Simulation summary

1. GeO8SiSn2 (Cmm2, No. 35): SevenNet-0 (machine-learned potential) (remark: without LO-TO splitting) top zone-centre optical mode 793 1/cm
2. CSi2N4 (P21/m): GFN1-xTB (tight binding) (remark: without LO-TO splitting) top zone-centre optical mode 1099 1/cm